When an O atom (bonded to 3 Ga at 1.88 to 1.90 Å) in low-density amorphous InGaZnO$_{4}$ (5.53 g/cm³) (quenched structure 6, no defects) is calculated with r2SCAN (remark: such values missed their lab check; a learned potential made the glass), the quadrupole coupling C_Q of ¹⁷O is 5.13 MHz and the field-gradient asymmetry η is 0.21.